At the r2SCAN+rVV10 level, BaPt in Cmcm shows a net magnetization of 0.00 μB/atom.